First-principles data

We ran r2SCAN on CrNbF6 (space group P4/mmm) and found that its calculated band gap is 0.0 eV. When TiSn2O4 (space group P42/mbc) (uniaxial strain ε = +3% along [110]) is calculated with r2SCAN, the mean transverse strain is -0.539 %. When Na2SiMoN4 (space group I-4) is calculated with PBEsol, the calculated band gap is 2.3 eV. When α-tantalum hemicarbide is calculated with vdW-DF-C09 (remark: doubtful), the mean Fermi velocity is 4.063 10⁵ m/s. When Al2Ga2Sc3N7 (space group R3m) (uniaxial strain ε = +1.2% along [11-20]) is calculated with PBEsol, the volume is 10 Å³ per atom. When carbon diselenide (space group P42/mnm) is calculated with LDA, the mean electron effective mass is 1.20 electron masses. When MgC2 (space group P42/mnm) is calculated with PBEsol, the median energy of the optical transitions is 6.369 eV. We ran PET-MAD-S 1.6+D3(BJ) (machine-learned potential) on XeC2O4F2 (space group C2/m) (under 3 GPa) and found that its volume is 14 Å³ per atom. When ordered BeSn0.5Si0.5P2 (space group I-4) is calculated with r2SCAN, the hole mass (harmonic mean over directions) is 0.272 m_e. When Cd3BeMg2Se6 (space group P3m1) is calculated with r2SCAN, the volume is 26 Å³ per atom. When Sn4S3Te (space group Cmmm) is calculated with PET-MAD-S 1.6 (machine-learned potential), the formation energy is -0.4 eV per atom. When MgYAg2 (space group P63/mmc) is calculated with SOGGA11, the calculated band gap is 0.0 eV.